Compound & Symmetry & Method & Remark & Result \\
\hline
AgCuBr6 & P312 & r2SCAN & - & DOS within ~0.2 eV of E$_F$ 1.312 states/eV per atom \\
WZrTa$_2$Ge$_2$ & I4mm & HSE12s & - & DOS within ~0.2 eV of E$_F$ 0.447 states/eV per atom \\
PtAu & P4/nmm & LDA & - & DOS within ~0.2 eV of E$_F$ 0.978 states/eV per atom; mean magnitude of the group velocity on the Fermi surface 3.793 10⁵ m/s; total energy with respect to the CuPt structure type -5.17 meV/atom \\
Sc$_2$NO & R$\bar{3}$m & HSE06 & - & DOS within ~0.2 eV of E$_F$ 0.224 states/eV per atom; mean magnitude of the group velocity on the Fermi surface 7.758 10⁵ m/s \\
PdAuCuSn2 & P3m1 & HSE06 & - & DOS within ~0.2 eV of E$_F$ 0.268 states/eV per atom \\
CrB-type strontium monosilicide & - & WC & - & DOS within ~0.2 eV of E$_F$ 0.384 states/eV per atom \\
NbAgCo$_4$ & F$\bar{4}$3m & HSEsol & - & DOS within ~0.2 eV of E$_F$ 0.504 states/eV per atom; spin polarisation near the Fermi level -42.63 %; largest local magnetic moment (spin contribution) 2.028 μB \\
Ti$_6$PdIn & Pm$\bar{3}$ & PBEsol & doubtful: the average over energy may be far from the value at the Fermi level itself, and can even change the other way & DOS within ~0.2 eV of E$_F$ 1.277 states/eV per atom \\